According to HISS+SOC, the KLaS2(11-20) surface (R-3m) (12.7 Å film) has an ionization energy of 5.30 eV.
At the PET-OMat-S (machine-learned potential) level, AlCeNiSi3 (Cmcm) (remark: doubtful: it relaxed to a cell whose proportions differ from the given one's by over 8%) shows a volume of 16.3 Å³/atom.
According to r2SCAN meta-GGA, a substitutional Pt impurity at the Ir site (Pt_Ir) (site 1 of 2) in B4Ir3Rh3Sc2 (P2/m) (1 in 6) has a density of states within about 0.4 eV of the Fermi level of 0.360 states/eV per atom.
At the GGA-PBEsol level, the (001) surface of Y4CoPd (C2/c) (5.1 Å film) shows a surface energy of 1.04 J/m2.
According to HSE06 hybrid DFT, the (11-20) surface of Sc2NS (P63/mmc) (8.3 Å film) (remark: doubtful: it includes the strain energy of another functional's geometry) has a surface energy of 1.61 J/m2.
At the r²SCAN-L level, the KNaPdS2(010) surface (Cmc21) (22.0 Å film) shows an ionization energy of 3.53 eV.
According to DD-r²SCANH, Co substituting for Pd in Fr2PdBr6 (Fm-3m) (1 in 4) (remark: doubtful) has a largest spin moment on one atom of 0.113 μB.
At the MS2 level, CuFe2Ti2Zr (I4mm) shows a density of states within about 0.4 eV of the Fermi level of 0.620 states/eV per atom.
According to EAM (force field), AgMo6 (Fmmm) has a volume of 16.0 Å³/atom.
According to r²SCAN+SOC, the Cu2Ta(11-20) surface (P6/mmm) (6.3 Å film) has a work function of 4.97 eV.
According to optB88-vdW, a neutral vacant Ca site (Va_Ca) (6-fold site) in As3Ca2Zn2 (P-1) (28-atom cell) has a computed widest gap near the Fermi level of 0.319 eV and a computed gap between filled and empty levels of 0.000 eV.
At the GGA-PBEsol level, the Au2PdTi(100) surface (Pmmn) (7.0 Å film) shows a work function of 4.87 eV.